| Compound | Method | ΔrS(298 K, 1 bar) [J/(mol K)] | ΔZPE_rxn [kJ/mol] |
|---|---|---|---|
| gas-phase ligand exchange between HfH₂I₂ and SiH₄ to form HfH₃I and SiH₃I | ωB97X-D3(BJ) | 13.9 | -2.7 |